First-principles data

formula	symmetry	case	method	result
CdO	Fm-3m	(001) surface, 9.6 Å film	DFT-PBE	average nearest-neighbor distance 2.379 angstrom; extent of the slab's atomic coordinates along the surface normal 7.165 angstrom; shortest interatomic distance d_min 2.374 angstrom
ThCr2Si2-type Rh2BaAs2(101) surface	I4/mmm, No. 139	film thickness 3.8 Å	DFT-r2SCAN	average nearest-neighbor distance 2.552 angstrom; extent of the slab's atomic coordinates along the surface normal 2.580 angstrom; shortest interatomic distance d_min 2.352 angstrom
VCrCl6	R3	sheet, 2 layers	rev-vdW-DF2	average nearest-neighbor distance 2.348 angstrom; thickness between the outermost atoms 8.420 angstrom; average layer-to-layer distance 5.731 angstrom
AlNi2As(010) surface	Pmc21, No. 26	film thickness 17.0 Å	DFT-PBE	average nearest-neighbor distance 2.358 angstrom; extent of the slab's atomic coordinates along the surface normal 16.25 angstrom; shortest interatomic distance d_min 2.273 angstrom